A free-standing 2D crystal of Sn2Se3Te (same cell size and shape as Pt2Se3Te) was studied in PBE+D3(BJ), where its mean NN distance equals 2.757 Å, its out-of-plane distance between the outermost atoms equals 9.700 Å and its ⟨d⟩ from the Sn site to its 6 NNs equals 2.773 Å.

Within DFT-PBEsol, a free-standing 2D crystal of BiCl3 is found to have a mean NN distance of 2.720 Å, an out-of-plane distance between the outermost atoms of 3.109 Å, a unit-cell parameter a of 6.998 Å and a ⟨d⟩ from the Bi site to its 6 NNs of 2.720 Å.

NiRuSi2 (P2_1) (same cell size and shape as RuNiGe2) was studied in DFT-PBE, where its mean NN distance equals 2.403 Å and its ⟨d⟩ from the Si site to its 13 NNs equals 2.765 Å.

KLaZrO4 (P4/nmm) (on the lattice of KLaTiO4) was studied in DFT-PBEsol, where its mean NN distance equals 2.101 Å and its ⟨d⟩ from the Zr site to its 5 NNs equals 1.979 Å.

Within rev-vdW-DF2, Ga2Sn2S5 (P-3m1) (same cell size and shape as Ge2Ga2S5) is found to have a mean NN distance of 2.567 Å and a ⟨d⟩ from the Sn site to its 6 NNs of 2.770 Å.

Within DFT-PBE, ScInN2 (P3m1) (same cell size and shape as InGaN2) is found to have a mean NN distance of 2.072 Å and a ⟨d⟩ from the Sc site to its 4 NNs of 2.054 Å.

Within DFT-r2SCAN, Zn4S3Se (Pm) (uniaxial ε_[001] = +1.5%, ε⊥ = 0) is found to have a mean NN distance of 2.356 Å, a shortest S nearest-neighbour distance of 2.332 Å and a maximum distance from S to its first-shell neighbors of 2.367 Å.

PtTaMn6N2 (P4/mmm) (same cell size and shape as Mn6RuPtN2) was studied in DFT-PBE (remark: doubtful), where its mean NN distance equals 2.094 Å and its ⟨d⟩ from the Ta site to its 12 NNs equals 2.696 Å.